Simulation summary

a-InGaO (In:Ga = 3:1), O atom (bonded to 3 In and 1 Ga; 1.78 Å from the defect) at an O vacancy (charge +2; the missing O was bonded to 2 In and 1 Ga; nearest metals In at 2.1 Å, Ga at 2.4 Å, In at 2.8 Å, In at 3.1 Å and In at 3.5 Å)
functional: HSE06 on r2SCAN geometries
remark: such values missed their lab check; a learned potential made the glass; includes a lasting rearrangement of the glass
¹⁷O quadrupole coupling constant (C_Q): -2.50 MHz

gas-phase oxidative addition Ru(CH3)Cp(CO) + SiH2Cl2 → Ru(SiH2Cl)(CH3)CpCl(CO)
functional: ωB97X-D3(BJ)
remark: the bond is only partly broken in the product
partial charge on the product's ruthenium atom (Hirshfeld scheme): 0.35 e

MoO2F on Mo(321)
functional: RPBE//rev-vdW-DF2
remark: the same calculation in rev-vdW-DF2 missed its lab check on binding energies
free energy of adsorption with harmonic vibrational contributions at 200 °C and 10 Pa: -3.21 eV
free energy of adsorption with harmonic vibrational contributions at 300 °C and 10 Pa: -2.92 eV
free energy of adsorption with harmonic vibrational contributions at 400 °C and 10 Pa: -2.62 eV

H-covered Ge(001)-2×1, reaction H* + H* → H2(g) (recombinative desorption) at neighbouring atoms of two dimers in one row (Ge-H and Ge-H), 2.56 nm² cell
functional: r2SCAN+rVV10
remark: this method missed its lab check on barriers
activation energy: 1.66 eV
Eb,rev referenced to the adsorbed products: 0.05 eV

polar Pca2₁ phase of Hf0.5Zr0.5O2 with 6.25 cat.% Sr and compensating vacancies on 3.12% of O sites, single-domain (001) epitaxial film at -2% in-plane biaxial strain, single Hf15Zr15Sr2O62 SQS, 1 ∥ long axis, 3 ∥ polarization defined relative to the fluorite phase
functional: r2SCAN+rVV10
remark: not checked against measurements
elastic stiffness coefficient c44 (Voigt notation): 91 GPa
elastic stiffness coefficient c55 (Voigt notation): 87 GPa
elastic stiffness coefficient c66 (Voigt notation): 120 GPa

a-InGaZnO4, O atom (bonded to 2 In and 1 Zn; 2.61 Å from the defect) at an O vacancy holding one H (charge -1; as H on metal; the missing O was bonded to 1 In, 1 Ga and 2 Zn; nearest metals Ga at 2.0 Å, In at 2.1 Å, Zn at 2.3 Å, Zn at 2.4 Å and In at 3.6 Å)
functional: HSE06 on r2SCAN geometries
remark: such values missed their lab check; a learned potential made the glass; it may ionize in a larger cell; metals trap two of the electrons, and in HSE06 such forms are almost never as stable as charge +1
¹⁷O quadrupole coupling constant (C_Q): 4.92 MHz

ordered Hf0.5Zr0.5O2 (Cmmm, No. 65), interstitial zinc atom
functional: DD-RSH-CAM
remark: a lower state may be missing; a less sure level; a charge may not be stable; this method missed its lab check on levels
zero-phonon line energy E_ZPL for capture of a hole by the defect with charge +1: 5.81 eV
relaxation energy for hole capture in charge state +1: 1.13 eV
average phonon energy ⟨ħω⟩ for hole trapping at a defect of charge +1: 76 meV
lower bound on the Huang–Rhys factor S for hole capture in charge state +1: 14.7
classical energy barrier for hole capture by multiphonon emission at charge +1: 4.88 eV
PL peak position for radiative hole capture by the +1 charge state: 4.69 eV

hydroxylated (-111) surface of monoclinic HfO2 with 2.3 terminal and 2.3 bridging OH groups per nm², Hf atom (in C6H18HfN3; bonded to 3 N, and to 2 O of the surface) of the adsorbed product of the step O-H* + HfCp(NMe2)3 → O-Hf(NMe2)3* + CpH, surface concentration Γ = 0.76 nm⁻²
functional: r2SCAN+rVV10
remark: the product may have lower forms
minimum Hf–N bond length: 2.06 Å
longest Hf–N bond: 2.19 Å
shortest Hf–O bond length to the surface: 1.92 Å
longest Hf–O bond length to the surface: 2.19 Å
height z (z = 0 at the top heavy atom of the adsorbate-free surface): 0.9 Å